Simulation summary

Calculations on Sr on Zr's site next to a vacancy of O in monoclinic ZrO2 in P21/c (charge -2, on the O site with 3 Zr at 2.05 to 2.16 Å, atom: Zr with 6 O at 2.09 to 2.38 Å, 2.0 Å from the defect) with r2SCAN ΔSCF (remark: such values missed their lab check, which had only other elements) yield an E_B(Zr 3d) − E_B(Zr 3d, perfect crystal) of -1.44 eV, an initial-state contribution to the Zr 3d core-level shift relative to the perfect crystal of -0.76 eV and a screening contribution to the Zr 3d binding-energy shift with respect to the pristine crystal of -0.68 eV.
Calculations on a Zr dopant on a La site neighboring a Si dopant on a La site in A-lanthana (charge +2, atom: Zr with 6 O at 2.10 to 2.20 Å, part of the defect) with HSE06 ΔSCF on r2SCAN geometries (remark: such values missed their lab check, which had only other elements) yield a Zr 3d core-level binding energy shift relative to substitutional Zr on the La site in charge state +1 of 0.15 eV.
Calculations on a Zr atom (bonded to 6 O at 2.03 to 2.29 Å and 1 H at 2.15 Å; bonded to the added H; 1.1 Å into the orthorhombic Hf0.5Zr0.5O2 from the interface) at interstitial H (charge -1; 0.4 Å into the amorphous SiO2 from the interface) in a stack of o-Hf0.5Zr0.5O2(100) on a-SiO2 with HSE06 ΔSCF (remark: atoms' shifts narrowly missed their lab check; one small model of the interface; the alloy is an ordered stand-in) yield a Zr 3d core-level shift relative to the same atom in the defect-free structure of -0.44 eV.